Computed values

Formula	Space group	Theory	Remark	Result
BeCuEuSi2	I-4m2, no. 119	DFT-r2SCAN	-	largest atom-resolved magnetic moment 6.67 Bohr magnetons; Js 0.99 T; Fermi-level spin polarization magnitude 54 %; energy by which FM order is favored over the best competing order 1.3 meV per magnetic atom
Mn3PdRh2Te3	Imm2	DFT-r2SCAN	-	largest atom-resolved magnetic moment 4.19 Bohr magnetons; Js 0.86 T; Fermi-level spin polarization magnitude 66 %; energy by which FM order is favored over the best competing order 63 meV per magnetic atom
4H hexagonal perovskite CrBaO3	-	DFT-r2SCAN	-	largest atom-resolved magnetic moment 1.75 Bohr magnetons; Js 0.36 T; Fermi-level spin polarization magnitude 100 %; energy by which FM order is favored over the best competing order 4 meV per magnetic atom
TaMnBr6	P-31m, no. 162	r2SCAN+U	the magnetic order is undecided	largest atom-resolved magnetic moment 4.48 Bohr magnetons; Js 0.18 T; energy by which FM order is favored over the best competing order 0.2 meV per magnetic atom
Fe2YGe2	I4/mmm, no. 139	DFT-PBE	-	largest atom-resolved magnetic moment 1.46 Bohr magnetons; Js 0.00 T; Fermi-level spin polarization magnitude 0.0 %; energy by which FM order is favored over the best competing order -34 meV per magnetic atom
RuTiO4	P-421m, no. 113	r2SCAN+U	-	largest atom-resolved magnetic moment 0.98 Bohr magnetons; Js 0.00 T; energy by which FM order is favored over the best competing order -156 meV per magnetic atom
Zr2Mn3Co3Ir2	I-4	DFT-r2SCAN	-	largest atom-resolved magnetic moment 3.77 Bohr magnetons; Js 1.17 T; Fermi-level spin polarization magnitude 39 %; energy by which FM order is favored over the best competing order 52 meV per magnetic atom
Cu3Se2O6Cl2	C2/m, no. 12	r2SCAN+rVV10	-	largest atom-resolved magnetic moment 0.63 Bohr magnetons; Js 0.00 T